Compound	Space group	Functional	D(EF) [per eV per atom]
V3Mn3Si2	R32, #155	DFT (r2SCAN)	0.65
CaY2Pt2	P4/mbm, #127	DFT (r2SCAN)	0.79
Ba2In7Ge	P-4m2, #115	DFT (r2SCAN)	0.26
Ta4CP2	P-62m, #189	DFT (r2SCAN)	0.48
Y3Al4	Immm, #71	DFT (r2SCAN)	0.48
Ta4Rh5	I4/mmm, #139	DFT (r2SCAN)	0.79
PtAuSn4	P4/mmm, #123	DFT (r2SCAN)	0.39
La2Ru2GaSn	Cm, #8	DFT (r2SCAN)	0.69
Sr2Pd2Ag3	C2/m, #12	DFT (r2SCAN)	0.35
Pd7ZnP2	I4/mmm, #139	DFT (r2SCAN)	0.36
Y3Ru2Au	P4/mmm	DFT (r2SCAN)	0.49
Nb2CuZn	P4/mmm	DFT (r2SCAN)	0.83